First-principles data

[DFT-HSE06] dangling bond on a Ga atom bonded to three N, with H added, near the interface of SiO₂ on the polar orientations of GaN, 0.6 Å into the GaN from interface 1, the Ga face, (0001), of GaN against SiO2 (remark: one site in one model; shallow levels aren't counted; a lower structure may be missing; a form with H as a separate proton is probably lower): stable charge state q for EF anywhere in the GaN band gap = 0.00 e